Calculated properties

When monoclinic La2YRu3Si6 (space group No. 12) is calculated with DFT-HSE06, the formation energy from the elements is -0.84 eV per atom.

We ran BLYP on cubic MnFePdGa (space group No. 216) and found that its formation energy from the elements is -0.10 eV per atom.

When Ti6Nb3NiPd2 (space group Cmmm) is calculated with DFT-HSE06, the formation energy from the elements is -0.27 eV per atom.

When Ti8Mo2CuNi (space group I4/mmm) is calculated with PET-OMat-S (machine-learned potential), the formation energy from the elements is -0.09 eV per atom.

When rhombohedral ZnSnAs2 (space group No. 160) is calculated with DFT-PBEsol, the formation energy from the elements is -0.12 eV per atom. In experiments on ZnSnAs2 (I-42d), the formation enthalpy is -58.6 kJ/mol, or -0.152 eV/atom.

When InAl2Ga4P4Sb3 (space group Cm) is calculated with vdW-DF-C09 (remark: doubtful: it includes the strain energy of another functional's geometry), the formation energy from the elements is -0.23 eV per atom.

We ran DFT-r2SCAN on Sc2ZrGaO (space group P4/mmm) and found that its formation energy from the elements is -1.54 eV per atom.

We ran optB86b-vdW on BaMgAg (space group P4/nmm) and found that its formation energy from the elements is -0.22 eV per atom.

When rhombohedral ordered Sc2Se0.5Te2.5 (space group No. 166) is calculated with r2SCAN+SOC (remark: doubtful: it includes the strain energy of another functional's geometry), the formation energy from the elements is -1.47 eV per atom.

We ran DFT-r2SCAN on SrPbTe2 (space group R-3m) and found that its formation energy from the elements is -1.25 eV per atom.

We ran PET-OMAD-S (machine-learned potential) on NbW3 (space group Immm) and found that its formation energy from the elements is -0.03 eV per atom.

When orthorhombic BaSrCuAs2 (space group No. 36) is calculated with DFT-PBEsol, the formation energy from the elements is -0.80 eV per atom.